Computed values

RPBE//rev-vdW-DF2 run on cyclo[C(C(CH3)2)CHCHC(CH3)(O)CHCH]* + O* → cyclo[C(C(CH2)(CH3))CHCHC(CH3)(O)CHCH]* + OH* on Ru(10-11) finished: energy barrier measured from the isolated adsorbed reactants = 1.29 eV
r2SCAN+rVV10//rev-vdW-DF2 run on surface reaction CH3CH(ads) + O(ads) → CH2CH(ads) + OH(ads) on Rh(211) (remark: the same calculation in rev-vdW-DF2 missed its lab check; the slab's lower magnetic state isn't used) finished: energy barrier measured from the isolated adsorbed reactants = 0.93 eV
optB88-vdW//rev-vdW-DF2 run on surface reaction CHCHCHCH(C)O(ads) + O(ads) → CHCCHCH(C)O(ads) + OH(ads) on Mo(111) (remark: the same calculation in rev-vdW-DF2 missed its lab check) finished: energy barrier measured from the isolated adsorbed reactants = 1.77 eV
rev-vdW-DF2 run on migration of one CH3CH(CH2)CH3 group from surface-bound Al(CH3CH(CH2)CH3)3I to surface-bound TaI4 to produce Al(CH3CH(CH2)CH3)2I* and Ta(CH3CH(CH2)CH3)I4* on the Al-terminated Al3Ta(110) slab (remark: this method missed its lab check; a lower path, on which other bonds change too, may exist; further bonds break past the saddle) finished: energy barrier measured from the isolated adsorbed reactants = 2.40 eV